amorphous In-Zn-O with In:Zn = 2:1, hydroxyl's H at interstitial H (charge +1) by LAK on r2SCAN geometries (remark: such values missed their lab check, which had only other elements; a learned potential made the glass; some sites aren't minima in HSE06; some sites include a lasting rearrangement of the glass) → mean magnitude of the ²H quadrupolar coupling constant C_Q over 32 sites 0.233 MHz, ²H C_Q magnitude (min. of 32 sites) 0.139 MHz, ²H C_Q magnitude (max. of 32 sites) 0.304 MHz, 1σ variation over 32 sites in the unsigned ²H NMR quadrupolar coupling C_Q 0.042 MHz, mean ²H abs(C_Q), 5 sites whose O is bonded to 2 In 0.209 MHz, mean magnitude of the ²H quadrupolar coupling constant C_Q over the 10 sites whose O is bonded to 2 In and 1 Zn 0.225 MHz
amorphous In-Zn-O with In:Zn = 1:2, hydroxyl's H at interstitial H (charge -1; with two electrons trapped on metals) by HSE06 on r2SCAN geometries (remark: such values missed their lab check, which had only other elements; a learned potential made the glass; most sites may ionize in a larger cell; most sites include a lasting rearrangement of the glass; most sites are probably less stable than at charge +1) → mean magnitude of the ²H quadrupolar coupling constant C_Q over the 8 sites whose O is bonded to 1 In and 2 Zn 0.253 MHz, mean ²H abs(C_Q), 3 sites whose O is bonded to 2 Zn 0.252 MHz, mean ²H abs(C_Q), 7 sites whose O is bonded to 3 Zn 0.263 MHz
amorphous In-Ga-O with In:Ga = 3:1, H on metal at an O vacancy holding one H (charge -1; with two electrons trapped on metals) by LAK on r2SCAN geometries (remark: such values missed their lab check, which had only other elements; a learned potential made the glass; most sites may ionize in a larger cell; some sites aren't minima in HSE06; some sites include a lasting rearrangement of the glass; most sites are probably less stable than at charge +1) → average of abs(C_Q) for hydrogen-2 over the 7 sites where it is bound to 1 In and 1 Ga 0.075 MHz
amorphous In-Ga-Zn oxide (In:Ga:Zn = 3:2:1), H on metal at an O vacancy holding two H (charge +2) by DFT-r2SCAN (remark: such values missed their lab check, which had only other elements; a learned potential made the glass) → mean magnitude of the ²H quadrupolar coupling constant C_Q over 8 sites 0.064 MHz, ²H C_Q magnitude (min. of 8 sites) 0.020 MHz, ²H C_Q magnitude (max. of 8 sites) 0.090 MHz, 1σ variation over 8 sites in the unsigned ²H NMR quadrupolar coupling C_Q 0.020 MHz
non-crystalline In–Ga–Zn oxide with [In]:[Ga]:[Zn] = 1:3:6, H on metal at an O vacancy holding two H (charge 0) by HSE06 on r2SCAN geometries (remark: such values missed their lab check, which had only other elements; a learned potential made the glass; some sites include a lasting rearrangement of the glass) → mean abs(C_Q) of ²H over 4 sites coordinated by 2 Zn 0.061 MHz
amorphous Ga2O3, H on metal at an O vacancy holding one H (charge +1) by LAK on r2SCAN geometries (remark: such values missed their lab check, which had only other elements; a learned potential made the glass; some sites include a lasting rearrangement of the glass) → mean magnitude of the ²H quadrupolar coupling constant C_Q over 24 sites 0.077 MHz, ²H C_Q magnitude (min. of 24 sites) 0.053 MHz, ²H C_Q magnitude (max. of 24 sites) 0.098 MHz, 1σ variation over 24 sites in the unsigned ²H NMR quadrupolar coupling C_Q 0.011 MHz, mean abs(C_Q) of ²H over 8 sites coordinated by 1 Ga 0.082 MHz, mean abs(C_Q) of ²H over 15 sites coordinated by 2 Ga 0.075 MHz
amorphous In-Zn oxide (In:Zn = 1:3), H on metal at an O vacancy holding one H (charge +1) by HSE06 on r2SCAN geometries (remark: such values missed their lab check, which had only other elements; a learned potential made the glass; some sites aren't minima in HSE06; some sites include a lasting rearrangement of the glass) → mean magnitude of the ²H quadrupolar coupling constant C_Q over 21 sites 0.051 MHz, ²H C_Q magnitude (min. of 21 sites) 0.030 MHz, ²H C_Q magnitude (max. of 21 sites) 0.093 MHz, 1σ variation over 21 sites in the unsigned ²H NMR quadrupolar coupling C_Q 0.016 MHz, average of abs(C_Q) for hydrogen-2 over the 7 sites where it is bound to 1 In and 1 Zn 0.060 MHz, average of abs(C_Q) for hydrogen-2 over the 3 sites where it is bound to 1 In and 2 Zn 0.044 MHz
non-crystalline In–Ga–Zn oxide with [In]:[Ga]:[Zn] = 1:1:4, H on metal at interstitial H (charge -1) by DFT-r2SCAN (remark: such values missed their lab check, which had only other elements; a learned potential made the glass; some sites include a lasting rearrangement of the glass; most sites probably have a lower form) → mean magnitude of the ²H quadrupolar coupling constant C_Q over 24 sites 0.057 MHz, ²H C_Q magnitude (min. of 24 sites) 0.030 MHz, ²H C_Q magnitude (max. of 24 sites) 0.084 MHz, 1σ variation over 24 sites in the unsigned ²H NMR quadrupolar coupling C_Q 0.016 MHz, average of abs(C_Q) for hydrogen-2 over the 4 sites where it is bound to 1 In and 1 Zn 0.058 MHz, mean abs(C_Q) of ²H over 9 sites coordinated by 2 Zn 0.055 MHz
non-crystalline In–Ga–Zn oxide with [In]:[Ga]:[Zn] = 2:1:3, hydroxyl's H at interstitial H (charge -1; with two electrons trapped on metals) by HSE06 on r2SCAN geometries (remark: such values missed their lab check, which had only other elements; a learned potential made the glass; most sites may ionize in a larger cell; some sites aren't minima in HSE06; most sites include a lasting rearrangement of the glass; most sites are probably less stable than at charge +1) → mean ²H abs(C_Q), 4 sites whose O is bonded to 3 Zn 0.206 MHz
non-crystalline In–Ga–Zn oxide with [In]:[Ga]:[Zn] = 4:2:3, H on metal at an O vacancy holding one H (charge -1; with two electrons trapped on metals) by DFT-r2SCAN (remark: such values missed their lab check, which had only other elements; a learned potential made the glass; most sites may ionize in a larger cell; some sites include a lasting rearrangement of the glass; most sites are probably less stable than at charge +1) → mean magnitude of the ²H quadrupolar coupling constant C_Q over 23 sites 0.059 MHz, ²H C_Q magnitude (min. of 23 sites) 0.026 MHz, ²H C_Q magnitude (max. of 23 sites) 0.088 MHz, 1σ variation over 23 sites in the unsigned ²H NMR quadrupolar coupling C_Q 0.017 MHz, mean abs(C_Q) of ²H over 3 sites coordinated by 1 Ga 0.077 MHz, average of abs(C_Q) for hydrogen-2 over the 5 sites where it is bound to 1 Ga and 1 Zn 0.064 MHz
amorphous Ga-Zn oxide (Ga:Zn = 1:2), H on metal at an O vacancy holding two H (charge +2) by HSE06 on r2SCAN geometries (remark: such values missed their lab check, which had only other elements; a learned potential made the glass; some sites include a lasting rearrangement of the glass) → mean magnitude of the ²H quadrupolar coupling constant C_Q over 7 sites 0.060 MHz, ²H C_Q magnitude (min. of 7 sites) 0.032 MHz, ²H C_Q magnitude (max. of 7 sites) 0.083 MHz, 1σ variation over 7 sites in the unsigned ²H NMR quadrupolar coupling C_Q 0.017 MHz
non-crystalline In–Ga–Zn oxide with [In]:[Ga]:[Zn] = 2:3:1, hydroxyl's H at interstitial H (charge +1) by LAK on r2SCAN geometries (remark: such values missed their lab check, which had only other elements; a learned potential made the glass; some sites aren't minima in HSE06; some sites include a lasting rearrangement of the glass) → mean magnitude of the ²H quadrupolar coupling constant C_Q over 34 sites 0.238 MHz, ²H C_Q magnitude (min. of 34 sites) 0.139 MHz, ²H C_Q magnitude (max. of 34 sites) 0.285 MHz, 1σ variation over 34 sites in the unsigned ²H NMR quadrupolar coupling C_Q 0.039 MHz, mean ²H abs(C_Q), 4 sites whose O is bonded to 2 Ga 0.251 MHz, mean magnitude of the ²H quadrupolar coupling constant C_Q over the 3 sites whose O is bonded to 2 In and 1 Zn 0.231 MHz
amorphous Ga-Zn oxide (Ga:Zn = 1:5), hydroxyl's H at interstitial H (charge -1; with two electrons trapped on metals) by LAK on r2SCAN geometries (remark: such values missed their lab check, which had only other elements; a learned potential made the glass; some sites may ionize in a larger cell; most sites include a lasting rearrangement of the glass; most sites are probably less stable than at charge +1) → mean magnitude of the ²H quadrupolar coupling constant C_Q over 30 sites 0.242 MHz, ²H C_Q magnitude (min. of 30 sites) 0.152 MHz, ²H C_Q magnitude (max. of 30 sites) 0.309 MHz, 1σ variation over 30 sites in the unsigned ²H NMR quadrupolar coupling C_Q 0.044 MHz, mean magnitude of the ²H quadrupolar coupling constant C_Q over the 5 sites whose O is bonded to 1 Ga and 1 Zn 0.240 MHz, mean magnitude of the ²H quadrupolar coupling constant C_Q over the 3 sites whose O is bonded to 1 Ga and 2 Zn 0.228 MHz
amorphous In-Ga oxide (In:Ga = 1:5), hydroxyl's H at an O vacancy holding two H (charge +2) by LAK on r2SCAN geometries (remark: such values missed their lab check, which had only other elements; a learned potential made the glass; some sites include a lasting rearrangement of the glass) → mean magnitude of the ²H quadrupolar coupling constant C_Q over 9 sites 0.216 MHz, ²H C_Q magnitude (min. of 9 sites) 0.163 MHz, ²H C_Q magnitude (max. of 9 sites) 0.289 MHz, 1σ variation over 9 sites in the unsigned ²H NMR quadrupolar coupling C_Q 0.041 MHz
non-crystalline In–Ga–Zn oxide with [In]:[Ga]:[Zn] = 4:1:1, H on metal at an O vacancy holding one H (charge -1; with two electrons trapped on metals) by HSE06 on r2SCAN geometries (remark: such values missed their lab check, which had only other elements; a learned potential made the glass; most sites may ionize in a larger cell; some sites aren't minima in HSE06; some sites include a lasting rearrangement of the glass; most sites are probably less stable than at charge +1) → mean magnitude of the ²H quadrupolar coupling constant C_Q over 23 sites 0.061 MHz, ²H C_Q magnitude (min. of 23 sites) 0.029 MHz, ²H C_Q magnitude (max. of 23 sites) 0.096 MHz, 1σ variation over 23 sites in the unsigned ²H NMR quadrupolar coupling C_Q 0.017 MHz, mean abs(C_Q) of ²H over 3 sites coordinated by 1 In 0.062 MHz, mean abs(C_Q) of ²H over 6 sites coordinated by 2 In 0.062 MHz
amorphous In-Ga-O with In:Ga = 1:2, H on metal at an O vacancy holding one H (charge +1) by HSE06 on r2SCAN geometries (remark: such values missed their lab check, which had only other elements; a learned potential made the glass; some sites aren't minima in HSE06; some sites include a lasting rearrangement of the glass) → average of abs(C_Q) for hydrogen-2 over the 3 sites where it is bound to 2 In and 1 Ga 0.062 MHz, average of abs(C_Q) for hydrogen-2 over the 7 sites where it is bound to 1 In and 1 Ga 0.071 MHz
non-crystalline In–Ga–Zn oxide with [In]:[Ga]:[Zn] = 3:1:1, H on metal at an O vacancy holding one H (charge +1) by DFT-r2SCAN (remark: such values missed their lab check, which had only other elements; a learned potential made the glass; some sites include a lasting rearrangement of the glass) → mean magnitude of the ²H quadrupolar coupling constant C_Q over 24 sites 0.052 MHz, ²H C_Q magnitude (min. of 24 sites) 0.016 MHz, ²H C_Q magnitude (max. of 24 sites) 0.088 MHz, 1σ variation over 24 sites in the unsigned ²H NMR quadrupolar coupling C_Q 0.017 MHz, mean abs(C_Q) of ²H over 7 sites coordinated by 2 In 0.050 MHz, average of abs(C_Q) for hydrogen-2 over the 7 sites where it is bound to 1 In and 1 Ga 0.059 MHz
non-crystalline In–Ga–Zn oxide with [In]:[Ga]:[Zn] = 1:4:1, hydroxyl's H at interstitial H (charge -1; with two electrons trapped on metals) by HSE06 on r2SCAN geometries (remark: such values missed their lab check, which had only other elements; a learned potential made the glass; some sites may ionize in a larger cell; some sites aren't minima in HSE06; most sites include a lasting rearrangement of the glass; most sites are probably less stable than at charge +1) → mean magnitude of the ²H quadrupolar coupling constant C_Q over the 4 sites whose O is bonded to 1 In and 2 Ga 0.224 MHz, size of the quadrupole coupling C_Q of ²H (mean over the 4 sites where its O is bonded to 1 In, 1 Ga and 1 Zn) 0.270 MHz